Calculated properties

tungsten silicide (P6/mmm, no. 191)
functional: GGA-PBEsol
relative energy E_rel vs. the MoSi2-type polymorph: 693.5 meV atom⁻¹